Computed values

According to r2SCAN ΔSCF on HSE06 geometries, a Hf atom (bonded to 5 O at 1.90 to 2.19 Å; 2.1 Å from the defect's centre; 1.7 Å into the monoclinic HfO2 from the interface) at an O vacancy (charge 0; 3.5 Å into the monoclinic HfO2 from the interface) in a stack of HfO2 (monoclinic, (001) orientation) on SiO2 (amorphous) (remark: atoms' shifts narrowly missed their lab check; one small model of the interface; the frozen core made Hf's shifts 21% too large in test molecules) has a ΔBE of Hf 4f (reference: mean line inside monoclinic HfO2, defect absent) of -1.10 eV.
According to PBEsol ΔSCF on HSE06 geometries, a Hf atom (bonded to 6 O at 2.04 to 2.23 Å; 4.7 Å into the amorphous HfO2 from the SiO2/HfO2 interface nearest the channel's lower face) in a stack of La-doped HfO2/SiO2 dielectric stack on the (001) surface of silicon (remark: atoms' shifts narrowly missed their lab check; one small model of the interface; a final state kept from drawing electrons into an empty level; the frozen core made Hf's shifts 21% too large in test molecules) has a Hf 4f core-level shift with respect to the mean binding energy in the a-HfO2 interior of 0.27 eV, a Hf 4f BE shift due to initial-state effects, relative to the average BE inside the a-HfO2 layer of 0.28 eV and a ΔBE(Hf 4f) from final-state screening (vs. a-HfO2 interior average) of -0.01 eV.